Mg$_2$CdZn$_3$O$_6$ [Cm]
functional: vdW-DF-cx
mean atomic volume: 13 Å^3/atom